Calculated properties

## bare Cu(111) surface, (benzene)(1,3-cyclohexadiene)ruthenium adsorbed on a full inhibitor layer of aniline (bound by aniline → C6H6N* + ½ H2; 5.4 per nm²), less one molecule per cell,, 1.48 nm² supercell
transition-state theory on optB88-vdW//r2SCAN+rVV10 results
remark: not checked against measurements; with estimated vibrations
activation energy for molecular desorption from the Arrhenius equation at 250 °C: 0.72 eV
log10[k_des,mol (s⁻¹)] at 150 °C: 9.3
log10[k_des,mol (s⁻¹)] at 250 °C: 11.0
log10[k_des,mol (s⁻¹)] at 350 °C: 12.1

## a-Al₂O₃ with a surface OH coverage of 7.2 per nm², reaction O-H* + Hf(OiPr)4 → O-Hf(OiPr)3* + iPrOH (Hf(OiPr)4 = tetraisopropoxohafnium), surface cell area 2.22 nm², p = 10 Pa
transition-state theory on rev-vdW-DF2//r2SCAN+rVV10 results
remark: this method missed its lab check on sticking probabilities; a lower path may exist; includes a surface proton's move; one patch of a glass that a learned potential made; the slab has a lower form
Arrhenius activation energy of the surface reaction starting from the adsorbed state at 250 °C: 0.19 eV
lg(k/s⁻¹) for the reaction starting from the adsorbed state, 250 °C: 10.6